{"formula": "MnFe6Ni7", "sg": "P4/mmm, No. 123", "xc": "r²SCAN", "remark": "doubtful: it includes the strain energy of another functional's geometry", "formation energy [eV per atom]": -0.07}
{"formula": "BaMgAg2V2O8", "sg": "P-3, No. 147", "xc": "HSE", "formation energy [eV per atom]": -2.22}